Calculated properties

According to PBEsol against the same mixture, K3O(N3) [P4/mbm] (compare: mixture) has an energy in PBEsol above the mixture of its competing phases of 18 meV per atom.

According to r2SCAN+U+rVV10, alpha-SrMnO3 [P6_3/mmc] has a density of 5.49 g/cm³ and an energy above competing phases of -48 meV/atom.

According to DFT-PBE, Ti5MnFe4Pt2 [P4/mmm] has a net moment of 0.00 μB/atom.

At the r2SCAN+U level, Co2Si5O12 [I222] shows a volume of 14.1 Å³/atom.

According to DFT-HSE06, CaGeP2 [I-42d] has a net moment of 0.00 μB/atom.

At the DFT-r2SCAN level, Li3AsF6 [P-1] shows a volume of 11.4 Å³/atom.

At the r2SCAN+U level, Co2CrBr6 [Pnnm] shows an energy of formation of -0.73 eV/atom.

According to DFT-r2SCAN, Tl7CuF9 [C2/m] has a net moment of 0.00 μB/atom.

At the DFT-r2SCAN level, Mg4Mn2GeO8 [I4/mmm] shows an energy above competing phases of 53 meV/atom.

According to DFT-HSE06, ordered Rb1.5K0.5S [P4_2/mcm] has a computed band gap of 2.99 eV.

According to DFT-r2SCAN, Li2CoFe3O8 [P2/c] has an energy of formation of -1.64 eV/atom.

According to DFT-r2SCAN, LaNiO3 [R-3c] has an energy of formation of -2.49 eV/atom.

According to DFT-PBE, Hf2Ni2Sn [P4_2/mnm] has a net moment of 0.00 μB/atom.

According to DFT-r2SCAN, ScPt2Ga [Cmcm] has a volume of 16.6 Å³/atom.

According to r2SCAN+D4, (As4S4)(SBr2) [P1] has a density of 3.26 g/cm³.

According to DFT-HSE06, RbKPtC2 [P-3m1] has a computed least direct gap of 1.78 eV.